Computed values

At the PET-OMAD-S (machine-learned potential) level, Cs2Se5 (space group C2/m) shows a formation enthalpy of -0.63 eV/atom.

According to MS0, Mg2Hg2S3Se (space group R-3m) has a near-Fermi-level density of states (DOS, window half-width ≈ 0.2 eV) of 0.190 states/eV per atom.

At the DFT (r2SCAN) level, La2NSF (space group C2/m) shows a volumetric mass density of 5.313 g/cm^3, a mean nearest-neighbor separation of 2.518 Å, a lattice parameter a of 13.70 Å, a length of lattice vector b of 4.034 Å, a c-axis lattice parameter of 9.802 Å and an interaxial angle β in the conventional cell of 127.7 °.

At the DFT (PBEsol) level, BiTaS4 (space group Pnna) shows a formation enthalpy of -0.54 eV/atom.

At the PET-OMAD-S (machine-learned potential) level, Tl2CuAuI6 (space group I4/mmm) shows an average volume per atom of 35.1 Å^3/atom.

At the DFT (LDA) level, zinc hexafluorogermanate (ZnGeF6) (space group P-31c) shows a calculated band gap of 4.22 eV.

At the DFT (r2SCAN) level, Ti2Rh (space group I4/mmm) (-1.5% strain applied along the [001] axis) shows an average lateral strain of 0.445 %.

Experiment gives unstrained MnCo2Si (Heusler, Fm-3m) an ordered moment of 3.57 μB (for Mn). According to DFT (LDA), full-Heusler MnCo2Si (under biaxial strain of +2% in the (111) plane, other dimensions fixed) has a maximum site-projected spin moment of 2.889 μB, an E_strained − E_unstrained of 15.54 meV atom⁻¹ and a mean in-plane normal stress in the tension-positive convention of 11.38 GPa.

At the vdW-DF-cx level, LaLuTa2N4O2 (space group Fmm2) shows a calculated direct band gap of 1.387 eV.

According to mBJ, SrNb2O6 (space group P-31m) (remark: doubtful) has an electron band mass of 5.01 m₀.

According to EAM (force field), Cu7Pb (space group I4/mmm) (fixed Fe7Pb cell) has a G_Hill of 14.09 GPa, a VRH Young's modulus of 40.86 GPa, a C11 of 191.6 GPa, a C12 of 80.65 GPa, a C13 of 139.5 GPa and a C33 of 148.4 GPa.

At the DFT (PBEsol) level, MgBH5 (space group C2/c) shows a directional harmonic mean hole mass ⟨1/m_h*⟩⁻¹ of 1.321 m₀.